Simulation summary

r²SCAN+rVV10 predicts that Ba$_6$Rh$_2$PBr$_3$ (No. 12) has an energy of formation of -1.35 eV per atom. r²SCAN predicts that Pd$_4$Ag (No. 166) has an energy of formation of -0.02 eV per atom. r²SCAN gives Pd$_4$AgAu (No. 13) an energy of formation of -0.03 eV per atom. r²SCAN gives Fe4Ni5Pd2 (C2/m) an energy of formation of -0.03 eV per atom. r²SCAN gives Ti$_3$PdIn$_4$ (No. 123) an energy of formation of -0.33 eV per atom. r²SCAN+rVV10 gives KCdSnBr5 (#15) an energy of formation of -1.14 eV per atom. r²SCAN predicts that La$_3$Ru$_3$Zn$_8$ (No. 71) has an energy of formation of -0.27 eV per atom. r²SCAN gives Li$_2$Sr$_2$Al(PO$_4$)$_3$ (No. 14) an energy of formation of -2.92 eV per atom. r²SCAN+rVV10 predicts that TlBa$_2$BiS$_5$ (No. 36) has an energy of formation of -1.36 eV per atom. r²SCAN+rVV10 gives LaTe (No. 194) an energy of formation of -1.76 eV per atom. As measured, LaTe (Fm-3m) has a formation enthalpy of -279.2 kJ/mol (298 K, Knudsen effusion mass spectrometry). r²SCAN predicts that Nb$_4$MnPt$_5$ (No. 123) has an energy of formation of -0.72 eV per atom. r²SCAN gives Ti$_3$CuGa$_3$ (No. 12) an energy of formation of -0.40 eV per atom. r²SCAN gives K2Sc2TiS6 (C2/m) an energy of formation of -1.90 eV per atom. r²SCAN predicts that Cs$_3$Al$_2$H$_9$ (No. 194) has an energy of formation of -0.34 eV per atom. r²SCAN predicts that CaIrO$_3$ (No. 182) has an energy of formation of -1.82 eV per atom. r²SCAN gives LaMg$_3$Ag$_4$ (No. 166) an energy of formation of -0.20 eV per atom. r²SCAN predicts that VCrC (No. 14) has an energy of formation of -0.28 eV per atom. r²SCAN+U predicts that Mg3FeAl8Si10O36 (C2) has an energy of formation of -3.17 eV per atom. r²SCAN predicts that ordered TiGe$_{1.5}$Si$_{0.5}$ (No. 51) has an energy of formation of -0.43 eV per atom. r²SCAN predicts that La$_2$CoN$_2$ (No. 139) has an energy of formation of -1.17 eV per atom. r²SCAN gives Ag$_{12}$Ga$_6$Sn (No. 148) an energy of formation of 0.05 eV per atom. r²SCAN predicts that ZrCoRu$_2$C (No. 123) has an energy of formation of -0.28 eV per atom. r²SCAN gives Fe$_2$Pd$_3$Ag (No. 123) an energy of formation of -0.11 eV per atom. r²SCAN gives KAsO$_3$ (No. 19) an energy of formation of -1.66 eV per atom.